First-principles data

Crystal  Space group  Theory  Result  measured
ordered K0.5Na0.5TaO3  No. 139  r2SCAN  density 6.91 g/cm³; energy above competing phases 14 meV/atom; cohesive energy 6.39 eV/atom  -
CaGaGeH  No. 156  PBE  density 4.25 g/cm³; energy above competing phases -10 meV/atom; cohesive energy 3.06 eV/atom  -
RbAlS2  No. 15  r²SCAN+rVV10  density 2.66 g/cm³; cohesive energy 4.19 eV/atom  -
KFe(SO4)2  C2/m  r2SCAN  density 2.88 g/cm³; cohesive energy 4.54 eV/atom  density = 2.92 g/cm³ (yavapaiite, calculated from X-ray cell)
BiSeBr (bismuth selenobromide)  No. 62  r²SCAN+D4  density 6.71 g/cm³; energy above competing phases -20 meV/atom  density = 6.94 g/cm³ (298 K, X-ray)
Zr2CoH5  No. 108  r2SCAN  density 6.06 g/cm³; energy above competing phases 70 meV/atom; cohesive energy 3.92 eV/atom; states at Fermi level 0.26 per eV per atom  -
vacancy-ordered double perovskite rubidium hexabromopalladate  -  optB86b-vdW  density 4.56 g/cm³; energy above competing phases -71 meV/atom  -
CsTa3S6  No. 189  r²SCAN+rVV10  density 5.64 g/cm³; energy above competing phases -51 meV/atom; cohesive energy 5.82 eV/atom; states at Fermi level 0.43 per eV per atom  -